DFT results

compound; system; functional; remark; initial-state Ga 1s core-level binding energy shift relative to the Ga average in the defect-free film [eV]; initial-state Ga 1s core-level shift (CLS) from the same atom's binding energy in the pristine structure [eV]
a-Ga-Zn-O (cation ratio Ga:Zn = 5:1); "Ga atom (bonded to 4 O; 2.88 Å from the defect) at an O vacancy holding one H (charge +1; as H on metal; the missing O was bonded to 2 Ga and 1 Zn; nearest metals Ga at 1.8 Å, Ga at 2.2 Å, Zn at 2.4 Å, Ga at 2.9 Å and Ga at 3.1 Å)"; r²SCAN; "not checked against measurements; a learned potential made the glass; without the cell's charged background, about 0.2 eV higher per unit of positive charge; with the core hole its sign may differ"; 0.32; 0.06
a-Ga-Zn-O (cation ratio Ga:Zn = 2:1); "Ga atom (neighbours O at 1.83, 1.86 and 1.90 Å; H at 1.58 Å; nearest metal Ga at 3.10 Å; 1.58 Å from the defect) at an O vacancy holding two H (charge +2; as one H on metal and a hydroxyl; the missing O was bonded to 2 Ga and 2 Zn; nearest metals Ga at 1.7 Å, Ga at 2.3 Å, Zn at 2.4 Å, Zn at 2.5 Å and Ga at 3.5 Å)"; r²SCAN; "not checked against measurements; a learned potential made the glass; without the cell's charged background, about 0.2 eV higher per unit of positive charge; with the core hole its sign may differ"; 0.37; 0.26
amorphous In-Ga oxide (In:Ga = 1:5); "Ga atom (bonded to 5 O; 3.43 Å from the defect) at an O vacancy holding one H (charge +1; as H on metal; the missing O was bonded to 3 Ga; nearest metals Ga at 1.7 Å, Ga at 2.1 Å, Ga at 2.2 Å, Ga at 3.4 Å and Ga at 3.6 Å)"; r²SCAN; "not checked against measurements; a learned potential made the glass; the structure isn't a minimum in HSE06; without the cell's charged background, about 0.2 eV higher per unit of positive charge; with the core hole its sign may differ"; 0.18; 0.06